DFT-PBEsol run on Sc5InN6 (#65) finished: longest distance from Sc to its first shell of neighbours = 2.269 Å
DFT-PBE run on ScTaO4 (P21/c), -1.2% biaxial strain in the (001) plane finished: longest distance from Sc to its first shell of neighbours = 2.211 Å, strain normal to the (001) plane = 1.131 %
DFT-PBE run on thortveitite (Sc2Si2O7), -2% (001) biaxial strain finished: longest distance from Sc to its first shell of neighbours = 2.177 Å, strain normal to the (001) plane = 1.994 %
DFT-PBE run on ScCu4In3O8 (#12), +0.8% (001) biaxial strain finished: longest distance from Sc to its first shell of neighbours = 2.158 Å, strain normal to the (001) plane = -0.854 %